Calculated properties

Hg5SSe2Te2(11-20) surface (#160), 8.8 Å film; PET-OMAD-S+D3(BJ) (machine-learned potential); surface energy σ 0.34 J/m2
t-tellurium, V_Te^{0}, 27-atom cell, from the pure elements; r2SCAN+rVV10 (remark: doubtful: it includes the strain energy of another functional's geometry); E_f 0.55 eV [observed: Te (P3121): vacancy formation energy = 0.8 eV (single crystal, approximate, from quenched-in acceptor concentration attributed to vacancies, quenching)]
Zr2Hf4C5N (C2); GGA-PBEsol; theoretical E_gap 0.00 eV
Ga5InP2As4 (#156), Ge_Ga (site 5 of 5), 1 in 15; PBE+D3 (remark: doubtful: it includes the strain energy of another functional's geometry); substitution energy E_sub 1.24 eV
cadmium(II) chloride (CdCl2) (#166), atomically thin sheet, 3 layers; HSE06@PBE; electron affinity χ 3.99 eV
Ga4InAlAs6 (#21); GGA-PBE; E_form -0.35 eV per atom
AgCs5Se2S (#8); PBEsol+D3; harmonic average of the effective mass of holes over crystal directions 1.860 m_0
Al2CTe(11-20) surface (#160), 7.2 Å film; GGA-PBEsol; surface energy σ 0.60 J/m2
Ge2Si7C (#8), V_Ge^{0} (next to 2 Ge and 2 Si), 30-atom cell, from the pure elements; GGA-PBEsol; E_f 1.59 eV
ZnMg2Cd3Te6 (#157); SevenNet-l3i5 (machine-learned potential); transverse sound velocity vt of the polycrystalline aggregate 1.584 km s⁻¹; elastic Debye temperature θD 162.5 K
wolframite nickel(II) tungstate; LDA; magnetic moment 0.33 μB/atom
Fe2LaBaO6 (#225); GGA-PBEsol; D(E) averaged from about 0.4 eV below to about 0.4 eV above EF 0.356 states/eV per atom; spin polarization around the Fermi energy -47.11 %; maximum site-projected spin moment 2.715 μ_B
NiPtTi2Si2 (#31), Pd_Pt, 1 in 4; GGA-PBEsol (remark: doubtful: the average over energy may be far from the value at the Fermi level itself, and can even change the other way); D(E) averaged from about 0.4 eV below to about 0.4 eV above EF 0.481 states/eV per atom
Ti4N4Cl3Br (#42); PET-OMat-S+D3(BJ) (machine-learned potential); incompressibility 48 GPa
vacancy-ordered double perovskite WRb2Cl6(111) surface, 22.7 Å film; GGA-PBEsol; surface energy σ 0.08 J/m2
Mg3H4O5 (#164), Bi_Mg (site 1 of 2), 1 in 12; rev-vdW-DF2; M_tot per cell 0.938 μ_B; maximum site-projected spin moment 0.276 μ_B
GaInAsSb (#156), Ga_Sb^{0}, 36-atom cell; GGA-PBE; theoretical energy separation between the highest filled and lowest empty states 0.000 eV
Nb2Al2SrBa3O12 (#107); GGA-PBEsol; volume 12.5 Å^3/atom
PdCo(11-20) surface (#166), 5.3 Å film; GGA-PBEsol; D(E) averaged from about 0.2 eV below to about 0.2 eV above EF 1.235 states/eV per atom; spin polarization around the Fermi energy -77.55 %; maximum site-projected spin moment 2.005 μ_B
magnesium tin nitride (MgSnN2) (#156), (11-20)-oriented surface, 5.2 Å film; GGA-PBE; electron affinity χ 4.82 eV
SiGeN2O (P21), F substituting for O, 25% F; r²SCAN; M_tot per cell 1 μ_B; maximum site-projected spin moment 0.348 μ_B
Sb2SeTe2 (#160), atomically thin sheet, 3 layers; PBE+D3(BJ) (remark: doubtful); E_vac − E_VBM 5.25 eV
ReNa2I4Br2, atomically thin sheet; r²SCAN; electron affinity χ 4.89 eV
Mg2GeSiN4 (#4); LDA; harmonic average of the effective mass of holes over crystal directions 1.545 m_0
GeSi2N4 (I-42d), C substituting for N, 1 in 16; GGA-PBE; a 6.612 Å; lattice parameter c 6.711 Å; mean dopant–neighbour distance over the 3 closest atoms 1.862 Å; relative change in volume per atom 1.153 %
Cd4ZnMgO6 (#8); GGA-PBEsol; volume 14.6 Å^3/atom
HgPbTe2 (#160), atomically thin sheet, 3 layers; PW91; theoretical E_gap 0.21 eV
bismuth telluride chloride (BiTeCl) (#186), atomically thin sheet, 1 layer; PBE+D3(BJ); cleavage energy 0.30 J/m2
LiCl (P63mc), (11-20) surface, 9.8 Å film; PBE+D3(BJ) (remark: doubtful: it includes the strain energy of another functional's geometry); surface energy σ 0.34 J/m2
Ge5Si3 (#25), Si_i^{0}, 32-atom cell, Si-rich; GGA-PBEsol; E_f 3.41 eV
PbSnSi2Ge4 (#8); r²SCAN; incompressibility 62 GPa
Mg6As2BiSb (#42); SevenNet-0 (machine-learned potential); E_form -0.41 eV per atom